Calculated properties

LaSc5Ru4 [No. 123]
functional: r2SCAN
remark: metallic, and in good metals electrons carry most of the heat
bulk over shear modulus: 2.23
longitudinal sound speed: 4.69 km/s
transverse sound speed: 2.49 km/s
mean sound speed: 2.78 km/s
Debye temperature: 309 K
minimum lattice thermal conductivity: 0.75 W/(m K)

Sc4AgAl3 [No. 123]
functional: r2SCAN
reflectance (450 nm): 52 %
reflectance (550 nm): 56 %
reflectance (633 nm): 59 %
reflectance (650 nm): 59 %

Ba3Pt2Au4 [C2/m]
functional: r2SCAN
states at the Fermi level per eV per atom of its element (Ba 5d): 0.29
states at the Fermi level per eV per atom of its element (Pt 5d): 0.28
states at the Fermi level per eV per atom of its element (Au 5d): 0.086

HfTa2B4 [Immm]
functional: r2SCAN
absorption of a small sphere in water (400 to 700 nm): 14 μm²/μm³
absorption of a small sphere in water (700 to 1350 nm): 4.8 μm²/μm³